Calculated properties

Crystal & Case & Theory & Remark & Result \\
\hline
GaAs(110), with one OH on each top Ga and one H on each top As & reaction O-H* + HfCl4 → O-HfCl3* + HCl (first ligand exchange), 1.35 nm² cell & r²SCAN+rVV10 & - & Bader charge of the reacting H atom at the transition state 0.47 e; Bader charge of the reacting Hf atom at the transition state 2.54 e; Bader charge of the reacting Cl atom at the transition state -0.56 e \\
(0001)-oriented α-Al2O3 with a hydroxylated surface, 15.3 bridge-bonded OH per nm² & reaction O-H* + Mo(NtBu)2(NMe2)2 → O-Mo(NtBu)2(NMe2)* + HNMe2 (first ligand exchange), lateral cell area of 1.37 nm² & r²SCAN+rVV10 & - & Bader charge of the reacting H atom at the transition state 0.58 e; Bader charge of the reacting Mo atom at the transition state 2.32 e; Bader charge of the reacting N atom at the transition state -1.15 e \\
beta-Si3N4 (0001) surface, 6.0 NH2/nm² + 6.0 NH/nm² & reaction N-H* + SiH2(NHtBu)2 → N-SiH2(NHtBu)* + tBuNH2 (first ligand exchange), lateral cell area of 1.50 nm² & r²SCAN+rVV10 & - & Bader charge of the reacting H atom at the transition state 0.49 e; Bader charge of the reacting Si atom at the transition state 3.03 e \\
hydroxylated monoclinic HfO2(-111), with 2.3 terminal OH and 2.3 bridging OH per nm² & reaction O-H* + SiPh(OMe)3 → O-SiPh(OMe)2* + MeOH (first ligand exchange), 1.31 nm² cell & r²SCAN+rVV10 & the saddle covers only a later part of the step & Bader charge of the reacting H atom at the transition state 0.63 e; Bader charge of the reacting Si atom at the transition state 3.23 e \\